Sc$_2$PdCu (space group P4/mmm, #123); r²SCAN; elastic modulus C$_{13}$: 84.06 GPa; elastic modulus C$_{33}$: 149.7 GPa; elastic modulus C$_{44}$: 46.96 GPa; Poisson's ratio (Hill): 0.328; polycrystalline P-wave velocity: 5.112 km/s; transverse elastic wave velocity in the polycrystal: 2.587 km/s
SbN9 (space group R-3), at 0.5 GPa; G0W0+BSE; binding energy E$_b$ of the lowest-energy direct exciton: 1.296 eV; reflectance (589 nm): 10.42 %; index of refraction at 589 nm: 1.953
CoPtGe$_8$ (space group C222, #21); PBEsol+DMFT; calculated E$_g$: 0.0 eV
Nb$_4$GaC$_3$ (space group P6$_3$/mmc, #194); PET-MAD-S 1.6 (machine-learned potential) (remark: without LO-TO splitting); maximum zone-center phonon frequency (no LO-TO splitting): 591 cm^-1
UO$_2$Br (space group Cmcm, #63); LDA (remark: doubtful); calculated E$_g$: 0.0 eV
SmSF (space group P4/nmm, #129); PBEsol; lattice parameter a: 3.853 Å; lattice parameter c: 6.832 Å; crystal density: 6.597 g/cc; mean NN distance: 2.595 Å; shortest center-to-vertex distance in the Sm coordination polyhedron: 2.470 Å; distance from samarium to the furthest atom in its first coordination sphere: 2.470 Å; vs measured: a = 3.87, c = 6.88 Å (PbFCl type, X-ray powder diffraction), density = 6.49 g/cm³ (tetragonal PbFCl type, X-ray density)
ordered Hg$_{0.2}$Zn$_{0.8}$S$_{0.6}$Se$_{0.4}$ (space group Imm2, #44); HSE06; B$_0$: 66 GPa
Co2AuCu2In (space group P3m1), at 4 GPa; LDA; net spin moment: 0.3 Bohr magnetons per atom